- wurtzite AlN(0001) film sandwiched between Si-terminated NiSi2(001) electrodes under short-circuit conditions, 8 cation planes thick, fluorite-type NiSi2 strained to fit the film, abrupt single-domain model, planes counted from the interface that the polarization points away from: r2SCAN+rVV10 (remark: not checked against measurements; an electrode reconstructed) mean cation Bader charge in cation plane 7 2.39 e, mean cation Bader charge in cation plane 8 2.30 e
- tetragonal (P42/nmc) ZrO2 with Gd on 6.25% of the cation sites and compensating vacancies on 1.56% of the O sites, stress-free, one quasi-random Zr30Gd2O63 cell: r2SCAN meta-GGA (remark: not checked against measurements) shortest edge of the pseudocubic cell 5.113 Å, middle edge of the pseudocubic cell 5.121 Å, longest edge of the pseudocubic cell 5.213 Å
- outward migration of nitrogen at the Ni/Si-terminated (111) surface of NiSi, axes b < a < c, the most weakly bound atom of an adsorbed layer of 5.2 N atoms/nm² (4 per cell), with the others left on the surface, from its most stable site 2.15 to 4.3 Å deep to that up to 2.15 Å deep: r2SCAN+rVV10 + harmonic transition-state theory on rescaled rev-vdW-DF2 geometries and vibrations (remark: not checked against measurements; the layer reconstructs the surface, and other reconstructions may be lower) log10 of the rate constant in s⁻¹ (200 °C) 2.7, log10 of the rate constant in s⁻¹ (300 °C) 4.5, log10 of the rate constant in s⁻¹ (400 °C) 5.8
- amorphous SiO2 surface bearing 4.1 OH groups per nm², reaction O-[C6H15Si]* + MoCl5 → O-MoCl4* + [C6H15Si]Cl at a full inhibitor layer of butyl(dimethylamino)dimethylsilane (bound by SiMe2(nBu)(NMe2) + H* → SiC6H15* + C2H7N; 2.1 per nm²), less one molecule per cell,, 1.45 nm² cell: HSE06-D3(BJ)//r2SCAN+rVV10 (remark: not checked against measurements; one patch of a glass that a learned potential made; the slab has a lower form) transition-state energy (relative to the separated reactants) 1.40 eV, activation barrier (from the adsorbed state) 2.28 eV, reaction energy (from the separated reactants to the adsorbed products) -0.11 eV, reaction energy (from the separated reactants to the separated products) 0.05 eV
- cyclo-CH(CH2CH3)CH2CH2CH2CH2 adsorbed on Ru(10-11): r2SCAN+rVV10//rev-vdW-DF2 (remark: the same calculation in rev-vdW-DF2 missed its lab check on binding energies) harmonic free energy of adsorption at 10 Pa (200 °C) 0.07 eV, harmonic free energy of adsorption at 10 Pa (300 °C) 0.33 eV, harmonic free energy of adsorption at 10 Pa (400 °C) 0.58 eV
- gas-phase reaction TiH(OMe)3 → TiH(OMe)2 + OMe: PBE0-D3(BJ) (remark: not checked against measurements) bond dissociation enthalpy at 298 K 403.9 kJ/mol, reaction entropy at 298 K and 1 bar 174 J/(mol K)
- aqueous-phase reaction of HF2⁻ with Si(SiH3)2(OH)-SiH3 (Si cluster model) that breaks the Si-Si bond, 6 further explicit waters, etchant at 1 mol/L, associative path: ωB97M-V/SMD//B3LYP-D4 (remark: this method missed its lab check) Gibbs energy of the reactant complex relative to the separated reactants (25 °C) 22.0 kJ/mol, Gibbs energy of the first transition state relative to the separated reactants (Si-F forms, 25 °C) 62.8 kJ/mol, Gibbs energy of the intermediate relative to the separated reactants (adduct, 25 °C) 50.7 kJ/mol, Gibbs energy of the second transition state relative to the separated reactants (Si-Si breaks and H transfer, 25 °C) 84.8 kJ/mol, Gibbs energy of the product complex relative to the separated reactants (25 °C) -91.5 kJ/mol
- SiMe3(NEt2) adsorbed on bare Co(0001), coverage 0.68 per nm², reacted: split into SiC6H16N (on Co) and CH3 (on Co), 1 Si-C bond opened: vdW-DF2 (remark: the same calculation in r2SCAN+rVV10 missed its lab check; other products may be lower) reactive adsorption energy from the gas (negative if exothermic) -0.02 eV
- organosilicate glass (SiCOH) with CH3/Si = 1/3 (Si30C10O55H30 model), reaction Si-O + HF → Si-F + H-O of one molecule with one Si-O bond, at one 1.63 Å bond picked for a low transition state, with the attacked Si bonded to 4 O, and the leaving O to 2 Si at an angle of 127° to the bond: transition-state theory on r2SCAN+rVV10 (remark: not checked against measurements; the glass is a bond-switching model; may be several orders of magnitude too high; no tunnelling or back reaction) log10 of the rate constant in s⁻¹ (once the molecule is beside the bond, 25 °C) -6.0, log10 of the rate per bond in s⁻¹ (in equilibrium with the gas at 1 bar, 25 °C) -6.0
- hcp Ru(10-10) under a thin melt-quenched Ta layer, layer of 26 atoms per nm², mean of 2 samples, cut with its top layer 0.78 Å above the next, 92 Å² surface cell: r2SCAN + Boltzmann transport (remark: this method missed its lab check; a learned potential made the layer; so thin a layer can crystallize, which makes the result depend on the cell; the samples are probably one ordered structure) diffuseness 1 - p of electron scattering (share of drift momentum lost, 0 if specular) 0.470, added resistivity times thickness per surface of a thick film (averaged over current directions) 3.18 μΩ cm nm, added resistivity times thickness per surface of a thick film (current along [1-210]) 3.75 μΩ cm nm, added resistivity times thickness per surface of a thick film (current along [0001]) 2.60 μΩ cm nm
- C-doped polar orthorhombic Hf0.5Zr0.5O2 (Pca2₁) with C on 12.5% of cation sites, stress-free, one quasi-random Hf14Zr14C4O64 cell: r2SCAN+rVV10 (remark: not checked against measurements) lattice constant a 5.266 Å, lattice constant b 5.030 Å, lattice constant c 5.080 Å
- gaseous Hf(MeCp)Me(OMe), name: methoxo(methyl)(methylcyclopentadienyl)hafnium: ωB97M-V//ωB97X-D3(BJ) (remark: not checked against measurements) vertical ionization energy 5.83 eV, adiabatic ionization energy 5.69 eV, vertical electron affinity 0.02 eV